{"formula": "cubic Ir", "sg": "Fm-3m", "case": "diffusion of interstitial He, highest saddle point along the three-dimensional migration path, He with 2 Ir in its first coordination shell", "xc": "DFT-r2SCAN", "shortest helium-iridium distance [Å]": 1.68, "distance from He to the nearest ideal Ir lattice site [Å]": 1.36, "jump length of He [Å]": 1.30}